First-principles data

| formula | symmetry | system | functional | remark | result |
|---|---|---|---|---|---|
| HfZnGa6 | P4/mmm | point defect V_{Hf}[0], 32-atom supercell, referenced to the pure elements | PBEsol | - | formation energy 1.9 eV |
| GeSiC | I-4m2 | point defect As_{Si}, on 1 of 10 sublattice sites | LDA | doubtful: it includes the strain energy of another functional's geometry | substitution energy 1.4 eV |
| Sc6FeZn5 | Immm | - | vdW-DF3-opt2 | - | density of states within about 0.4 eV of the Fermi level 0.725 states/eV per atom |
| La2AuZnSi2 | P-6m2 | (11-20) surface, 10.6 Å slab | r2SCAN | - | mean distance to the nearest neighbour 2.680 Å; distance between the film's outermost nuclei 8.952 Å; shortest distance between two atoms 2.387 Å |